a 6-atom Co cluster on bare wurtzite ZnO(10-10), lowest flat-lying form / r2SCAN+rVV10 (remark: the flat form isn't level) / minimum Co-Co interatomic distance in the cluster 2.25 angstrom / nearest-neighbor distance to a surface O atom 1.85 angstrom / net atomic charge summed over the cluster, Bader method 1.18 e / Hirshfeld-partitioned net spin moment on the supported cluster 12.9 μB / energy to detach the cluster from the support with its shape held frozen (positive if bound) 8.02 eV